DFT results

| compound | symmetry | system | functional | remark | result |
|---|---|---|---|---|---|
| BaF₆Si | R-3m | +1% axial strain in the [0001] direction | HISS | without LO-TO splitting | highest optical phonon frequency at Γ 735 cm⁻¹ |
| Ba2Mg2Al5Ga | C222 | - | HSE06 | - | computed band-gap energy 0.00 eV |
| In₂O₈SnTe | Cmmm | at a pressure of 6 GPa | HSE06 | - | computed band-gap energy 2.85 eV |
| BeKP | P6₃/mmc | - | sX-LDA | - | computed band-gap energy 1.43 eV |
| AlAsIn₂Sb₂ | P3m1 | +2% biaxial strain parallel to (0001), zero out-of-plane strain | r2SCAN+SOC | - | computed band-gap energy 0.00 eV |
| NiZn₂ | P-3m1 | - | HSE06 | - | heat of formation -0.05 eV atom⁻¹ |
| AsRu₂SiSr | I4mm | - | LDA | - | atomic volume 17.7 Å^3/atom |
| PdSnF6 | R-3 | +1.5% biaxial strain in the (0001) plane | PET-MAD-S 1.6 (machine-learned potential) | - | atomic volume 14.4 Å^3/atom |
| BeS₂Zn | I-42d | - | SG4 | - | hole effective mass (harmonic mean over directions) 0.601 m_e; Voigt–Reuss–Hill shear modulus 46.92 GPa; Hill-averaged Young's modulus 119.5 GPa; c11 132.2 GPa; c12 67.73 GPa |
| Si₃Sn | Pmmn | -0.75% (010) biaxial strain | PET-OMat-S (machine-learned potential) | - | lowest ω_opt(Γ) (< 0 if imaginary) 73.21 cm⁻¹ |
| InPS₃ | Cmc2₁ | - | TASK | - | effective mass of electrons 0.37 m_e |
| GaAl2N2P | P21 | - | PBEsol | - | isotropically averaged refractive index n(λ → ∞) 2.675 |